* SrCaIr3O8 (space group R3m): LAK (remark: doubtful: it includes the strain energy of another functional's geometry) energy relative to the composition-weighted average of Ca2Ir3O8 and Sr2Ir3O8 in their R-3m forms 4.564 meV/atom